{"formula": "Hg3Pb2SnCa3O6Cl6", "sg": "Cm", "xc": "HSE06", "heat of formation [eV per atom]": -1.6}
{"formula": "Zn2SiO4 (zinc silicate)", "sg": "I-42d", "case": "Se(Si) defect, sublattice concentration 1/6", "xc": "r2SCAN+D4+SOC", "substitutional energy [eV]": 9.3}
{"formula": "MgTiIrAl", "sg": "F-43m", "xc": "PBEsol", "heat of formation [eV per atom]": -0.6}
{"formula": "Pt2MnSc (100) surface", "sg": "I4/mmm", "case": "slab thickness = 4.1 Å", "xc": "HSE06", "remark": "doubtful: it includes the strain energy of another functional's geometry", "γ_surf [J/m²]": 1.5}
{"formula": "FeAl (iron monoaluminide)", "sg": "Imma", "case": "(001) facet, slab thickness = 16.3 Å", "xc": "MS-PBEl", "remark": "doubtful: the cells may differ in a second way, such as a distortion that only some of them made, so their differences needn't come from the stated change", "electronic density of states near the Fermi level (within about 0.2 eV) [states/eV per atom]": 0.558}
{"formula": "Ag4Au5Pt", "sg": "P4/mmm", "xc": "PET-OMat-S (machine-learned potential)", "VRH shear modulus G [GPa]": 24.76, "modulus of elasticity (Hill average) [GPa]": 69.51, "elastic tensor component C11 [GPa]": 160.4, "elastic tensor component C12 [GPa]": 87.45, "elastic tensor component C13 [GPa]": 112.3, "elastic tensor component C33 [GPa]": 141.5}
{"formula": "Tl3OAt", "sg": "P63/mmc", "case": "H(i)^× defect, 30-atom supercell", "xc": "LDA", "net spin magnetisation per cell [μB]": 1, "largest local spin magnetic moment μ_spin [μB]": 0.357}
{"formula": "CuNiZn2Si", "sg": "P2/m", "xc": "r2SCAN", "average distance between Si and its 6 nearest neighbours [Å]": 2.342}
{"formula": "Ti3ZrC2S2 (11-20) surface", "sg": "P3m1", "case": "slab thickness = 4.8 Å", "xc": "HSE06", "remark": "doubtful: it includes the strain energy of another functional's geometry", "γ_surf [J/m²]": 2.3}
{"formula": "Pt3ZrS2Se6", "sg": "P3m1", "case": "Li(i)^× defect, 36-atom supercell", "xc": "r2SCAN+D3(BJ)", "electronic density of states near the Fermi level (within about 0.4 eV) [states/eV per atom]": 0.261}
{"formula": "Ba3Ge4", "sg": "Cmmm", "case": "Ge(i)^× defect, 28-atom supercell, Ba-rich conditions", "xc": "r2SCAN", "remark": "doubtful: it includes the strain energy of another functional's geometry", "defect formation energy [eV]": 2.3}
{"formula": "Rb2NbO3F", "case": "(100) film, about 10 Å thick, with Na for the outermost Rb", "xc": "optB88-vdW", "conduction band minimum below the vacuum level [eV]": 4.1}